1. scheelite HfGeO4: r2SCAN calculated hydrostatic band-gap deformation potential (∂Eg/∂ ln V) -5.72 eV, band gap pressure coefficient 24.3 meV per GPa, calculated hydrostatic deformation potential of the lowest direct gap (dE_g^dir/dlnV) -5.35 eV
2. Sc2NbB6 (P6/mmm): r2SCAN E_form -0.96 eV/atom
3. Ag2SiS3 (Cmc21): r2SCAN+rVV10 average surface energy γ_avg of the Wulff particle 0.422 J/m², surface area fraction of the dominant form on the equilibrium crystal shape 40 %, flatness of the Wulff construction 1.56
4. Li2SiO3 (Cmc21): r2SCAN E_form -2.73 eV/atom [observed: formation enthalpy -1648.1 kJ/mol (298 K)]